Simulation summary

Crystal & Symmetry & System & Functional & Remark & Result & expt. \\
\hline
Nb5W4Mo & P4/mmm & - & r²SCAN+SOC & - & average DOS within approximately ±0.2 eV of the Fermi level 0.645 states/eV per atom & - \\
SnGeSe2 & Cm, No. 8 & neutral tin monovacancy (site 2 of 4), 48 atoms per supercell, pure elements as reference & PET-MAD-S 1.6 (machine-learned potential) & doubtful: the cells may differ in a second way, such as a distortion that only some of them made, so their differences needn't come from the stated change & energy of formation 0.19 eV & - \\
cesium mercury indium selenide (CsHg2InSe4) & I222, No. 23 & arsenic atom occupying a selenium lattice site, 1/16 substitution & DFT-r2SCAN & - & energy of substitution 1.70 eV & - \\
lithium manganese tin selenide (Li2MnSnSe4) & I-4, No. 82 & - & DFT-HSE06 & - & computed widest band gap in the vicinity of the Fermi level 2.561 eV; computed gap between the highest occupied and lowest unoccupied levels 2.561 eV; largest on-site spin moment 4.467 Bohr magnetons & Li2MnSnSe4 (orthorhombic): band gap 2.03 eV \\
Ni3C & R-3c & Cl substituting for C, 1 in 8 & TM & doubtful: the average over energy may be far from the value at the Fermi level itself, and can even change the other way & average DOS within approximately ±0.4 eV of the Fermi level 0.646 states/eV per atom & - \\
Sr-Mg-Pt compound SrMg11Pt & C2/m, No. 12 & - & OFR2 & - & average DOS within approximately ±0.4 eV of the Fermi level 0.491 states/eV per atom & - \\
LaIrRhAs2 & P4/nmm & - & DFT-r2SCAN & - & ΔH_f -1.01 eV per atom & - \\
V3Mo & Immm & (100) surface, 9.0 Å film & DFT-r2SCAN & - & average DOS within approximately ±0.2 eV of the Fermi level 1.379 states/eV per atom & - \\
Ag-Rh-Ni compound AgRh3Ni5 & Fmm2, No. 42 & - & r²SCAN+rVV10 & - & net spin moment 0.78 μ_B/atom & - \\
NiSiO3 & C2/c & (001) surface, 9.7 Å film & PET-OMat-S (machine-learned potential) & doubtful: the cells may differ in a second way, such as a distortion that only some of them made, so their differences needn't come from the stated change & specific surface energy 1.12 J m⁻² & - \\
NaCl-type manganese mononitride & - & bismuth atom occupying a manganese lattice site, 1/16 substitution & DFT-r2SCAN & not the ground state & unit-cell parameter a 4.281 angstrom; doped-site bond distance d_avg, averaged over the 6 nearest neighbours 2.308 angstrom; ΔV/V (per-atom volumes) 6.278 % & - \\
Ga4As3Sb & I-42m & Si substituting for Ga, 1 in 20 & r²SCAN+SOC & doubtful: it includes the strain energy of another functional's geometry & energy of substitution 1.59 eV & - \\
zirconium nickel silicide (ZrNi2Si) & P63/mmc, No. 194 & (10-10) surface plane, t_film = 3.4 Å & BEEF-vdW & - & work function φ 3.79 eV & - \\
A15 trivanadium silicide & Pm-3n, No. 223 & - & r²SCAN+SOC & - & average DOS within approximately ±0.4 eV of the Fermi level 1.181 states/eV per atom & - \\
niobium molybdenum chromium carbide (NbMoCr2C2) & P4mm, No. 99 & - & DFT-PBEsol & - & atomic volume 11.0 A^3/atom & - \\
V-Pd compound V2Pd5 & C2/c, No. 15 & (001) surface plane, t_film = 3.5 Å & PBEsol+DMFT & - & largest paramagnetic-state d-shell local moment at long times 2.355 Bohr magnetons; largest unscreened (instantaneous) d-shell local moment 2.792 Bohr magnetons & - \\